{"formula": "zeta-Nb2O5", "case": "Y_Nb", "xc": "HSE06", "nearest-neighbor Y-O distance (charge state 0) [Å]": 2.15, "off-centre displacement of the Y atom at charge 0 [Å]": 0.06, "nearest-neighbor Y-O distance (charge state -2) [Å]": 2.11, "off-centre displacement of the Y atom at charge -2 [Å]": 0.08}
{"formula": "HfSiO4", "sg": "I41/amd", "case": "Y on Hf's site", "xc": "HSE06", "nearest-neighbor Y-O distance (charge state +1) [Å]": 2.13, "off-centre displacement of the Y atom at charge +1 [Å]": 0.21, "nearest-neighbor Y-O distance (charge state -1) [Å]": 2.21, "off-centre displacement of the Y atom at charge -1 [Å]": 0.00}